First-principles data

- Pd3Ni13 (P-6m2), at 2.5 GPa: r²SCAN near-Fermi-level density of states (DOS, window half-width ≈ 0.4 eV) 1.142 states/eV per atom, degree of spin polarisation around EF -75.39 %, largest on-site spin moment 0.862 μ_B